MACE-MPA-0 (machine-learned potential) run on PuS (Fm-3m, No. 225) finished: bulk modulus B0 = 80 GPa; vs experiment: bulk modulus = 119 GPa
BEEF-vdW run on Ca₉Mg₉Pd₁₇AuSi₁₈ (R3m, No. 160) finished: density of states within about 0.4 eV of the Fermi energy = 0.415 states/eV per atom
DFT-r2SCAN run on La2Cu3Ga6 (P-62m), (10-10) surface, 19.7 Å film finished: mean NN distance = 2.594 Å, film thickness (nucleus to nucleus) = 17.75 Å, closest atom–atom distance = 2.382 Å
rev-vdW-DF2 run on Pt2GeSi2 (P21/m), (100) surface, 11.9 Å film finished: density of states within about 0.2 eV of the Fermi energy = 0.420 states/eV per atom
DFT-HSE06 run on Rh₃NiAl₄ (P4/mmm, No. 123), neutral Rh_Al (8-fold site), 32 atoms per supercell, pure elements as reference (remark: doubtful: it includes the strain energy of another functional's geometry) finished: E_f = 3.31 eV
DFT-PBEsol run on SnGe₃ (R-3, No. 148), (11-20) surface, 15.5 Å thick finished: WF = 4.53 eV
DFT (LDA) run on In₃WO₃F₃ (R3, No. 146) finished: ΔEf = -1.97 eV per atom
DFT-HSE06 run on W2S2SeTe (P3m1), neutral S vacancy (site 1 of 4), 36-atom cell finished: calculated E_LUMO − E_HOMO = 0.052 eV
r2SCAN+rVV10 run on HfW₂RuO₈ (Cmm2, No. 35), (010) surface, 3.4 Å thick finished: surface energy per unit area = 1.31 J m⁻²
PET-OMat-S (machine-learned potential) run on Co3PtNi2 (C2/m) finished: VRH shear modulus G = 94.46 GPa, Young's modulus (Voigt–Reuss–Hill average) = 241.3 GPa, ν (Hill average) = 0.277, longitudinal sound velocity vl (polycrystalline) = 5.161 km/s, aggregate shear-wave velocity VS = 2.865 km/s, Debye temperature derived from elastic moduli = 417.7 K
PET-OMAD-S (machine-learned potential) run on Ba4Au3Zn (Pmm2), neutral Zn vacancy, 32-atom cell, from the pure elements finished: E_f = 0.33 eV
DFT (LDA) run on ZrFeNiSi₂ (I-4m2, No. 119) finished: density of states within about 0.2 eV of the Fermi energy = 0.616 states/eV per atom
HISS+SOC run on GaAlNSb (Cc, No. 9), (010) surface, 11.2 Å thick finished: calculated band gap = 1.54 eV
DFT-HSE06 run on gillardite (H₆Cu₃NiO₆Cl₂), neutral Arᵢ, 36-atom supercell (remark: doubtful: the cells may be in different spin or electronic states, so their differences needn't come from the stated change) finished: total magnetization of the cell = 6 μ_B
DFT-r2SCAN run on RhAuCu₂ (P4/mmm, No. 123), (110) surface, 3.9 Å thick finished: mean NN distance = 2.521 Å, film thickness (nucleus to nucleus) = 2.519 Å, closest atom–atom distance = 2.494 Å
AM05 run on HfNi₆Sn (P4/mmm, No. 123), Cd_Sn, 1 in every 4 substituted (remark: doubtful: the average over energy may be far from the value at the Fermi level itself, and can even change the other way) finished: density of states within about 0.4 eV of the Fermi energy = 0.731 states/eV per atom
DFT-r2SCAN run on ScAsO3 (R3m), Sn substituting for As, 1 in 7 finished: lattice parameter along the a axis = 5.772 Å, lattice parameter c = 7.619 Å, average distance from the dopant site to its 3 nearest neighbors = 2.044 Å, change in average atomic volume = 0.247 %
DFT-HSE06 run on Pb₃SnSe₂Te₂ (Cm, No. 8), (010) surface, 6.6 Å thick finished: mean NN distance = 2.806 Å, film thickness (nucleus to nucleus) = 4.552 Å, closest atom–atom distance = 2.621 Å
DFT-r2SCAN run on Pd₂AgZn₆ (P-62m, No. 189), (10-10) surface, 6.4 Å thick finished: WF = 4.58 eV
PBEsol+DMFT run on LiTi₃O₆ (R3, No. 146), neutral v_Ti (site 1 of 3), 40-atom supercell finished: largest local d moment surviving at long times in the paramagnet = 0.040 μ_B, largest equal-time local magnetic moment of any d shell = 1.181 μ_B
DFT-r2SCAN run on Ti₅VPd₃ (Fmm2, No. 42) finished: density of states within about 0.4 eV of the Fermi energy = 0.860 states/eV per atom, alloy formation enthalpy from the I4/mmm parent compounds Ti₂Pd and V₂Pd = 6.996 meV atom⁻¹
DFT-r2SCAN run on Ca₂MoO₅ (C2, No. 5) finished: ΔEf = -2.80 eV per atom
r2SCAN+SOC run on Y4Ir4Ga (C2/m), neutral Ir interstitial, 27-atom cell, from the pure elements (remark: doubtful: it includes the strain energy of another functional's geometry) finished: E_f = 1.43 eV
r2SCAN+D3(BJ) run on Hf₄NbC₅ (R-3m, No. 166), N_C (site 3 of 3), 1 in every 20 substituted (remark: doubtful: it includes the strain energy of another functional's geometry) finished: energy of substitution = -1.53 eV
r2SCAN-L run on Ba₂ZnO₃ (C2/c, No. 15), Sc_Ba (site 2 of 2), 1 in every 8 substituted (remark: doubtful: it includes the strain energy of another functional's geometry) finished: energy of substitution = 0.61 eV
HISS run on Au₄In₂SnSb (I4/mmm, No. 139), (100) surface, 14.0 Å thick finished: calculated band gap = 0.00 eV
DFT-PBEsol run on AgAuGa₂Se₄ (I-4, No. 82), Sn_Ga (site 2 of 2), Sn doping level: 12.5% finished: lattice parameter along the a axis = 5.904 Å, lattice parameter c = 11.36 Å, average distance from the dopant site to its 4 nearest neighbors = 2.684 Å, change in average atomic volume = 2.235 %
DFT (LDA) run on SnAt₂ (P6₃mc, No. 186), 2D form, thickness of 2 layers finished: mh* (harmonic average over directions) = 0.939 mₑ
HISS run on Ni2AuAgSn4 (C2/m), neutral Sn vacancy (next to 1 Ag, 2 Au and 3 Ni), 32-atom cell finished: density of states within about 0.4 eV of the Fermi energy = 0.376 states/eV per atom
DFT-HSE06 run on layered LiRhO2 (R-3m) finished: calculated widest DOS gap near the Fermi level EF = 3.363 eV, calculated E_LUMO − E_HOMO = 3.363 eV
HISS run on NbIr (Pmma, No. 51) finished: calculated band gap = 0.00 eV; vs experiment: NbIr (phase not stated): band gap = 0 eV (a metal, no gap)
DFT-r2SCAN run on FePt4 (I4/m), (100) surface, 12.2 Å film finished: mean NN distance = 2.676 Å, film thickness (nucleus to nucleus) = 11.35 Å, closest atom–atom distance = 2.635 Å